Calculated properties

Calculations on LaZnSi (P4/nmm) with HSE06 yield a D(E) averaged from about 0.2 eV below to about 0.2 eV above E_F of 0.715 states/eV per atom, a Voigt–Reuss–Hill shear modulus of 20.59 GPa, a Young's modulus E in the Hill approximation of 54.63 GPa, an elastic stiffness constant C11 of 72.33 GPa, an elastic stiffness constant C12 of 34.57 GPa and an elastic stiffness constant C13 of 41.83 GPa.
Calculations on NiAs-type aluminum phosphide (P6_3/mmc) (at a pressure of 2 GPa) with PBEsol yield a D(E) averaged from about 0.2 eV below to about 0.2 eV above E_F of 0.178 states/eV per atom and a mean carrier speed at the Fermi energy of 5.754 10⁵ m/s.